NbCo4Ti5 (P4/mmm), on the lattice of NbCo4Al5 by PBEsol => N(E) within ~0.2 eV of EF 1.078 states/eV per atom, DOS spin polarization near EF 1.85 %, highest spin moment of any atom 0.482 μ_B